Within GGA-PBEsol, a neutral Ge vacancy (site 1 of 2) in CGe2Si3 (space group P3m1, No. 156) (24-atom cell, from the pure elements) (remark: doubtful) is found to have a formation energy of 1.66 eV.
A neutral Sb vacancy in C2GaSbSc4 (space group P-6m2, No. 187) (32-atom cell, from the pure elements) was studied in r²SCAN+SOC (remark: doubtful: it includes the strain energy of another functional's geometry), where its formation energy equals 1.35 eV.
Within MS1, a neutral Sb vacancy in N2SbTe2 (space group P-1, No. 2) (35-atom cell, from the pure elements) (remark: doubtful: it includes the strain energy of another functional's geometry) is found to have a formation energy of 0.36 eV.
A neutral Mn-on-Fe antisite in Mn2FeTaO6 (space group R3) (40-atom cell, from the pure elements) was studied in r2SCAN meta-GGA, where its formation energy equals -0.67 eV.
Within SevenNet-l3i5 (machine-learned potential), a neutral Fe-on-Tl antisite in Tl2Fe3S4 (space group C2/m) (36-atom cell, from the pure elements) is found to have a formation energy of 1.64 eV.
A neutral Al vacancy (site 2 of 3) in Al3Cu2Ga (space group P-4m2, No. 115) (48-atom cell, from the pure elements) was studied in HSE06 hybrid DFT (remark: doubtful: it includes the strain energy of another functional's geometry), where its formation energy equals 2.12 eV.
A neutral Cu vacancy in ScTiCu4Al2 (space group P4/mmm) (32-atom cell, from the pure elements) was studied in r2SCAN meta-GGA, where its formation energy equals 0.89 eV.
A neutral Pb-on-Sn antisite (site 3 of 3) in Pb4S5Se2Sn3 (space group Cm, No. 8) (42-atom cell, from the pure elements) was studied in rev-vdW-DF2 (remark: doubtful: it includes the strain energy of another functional's geometry), where its formation energy equals -0.22 eV.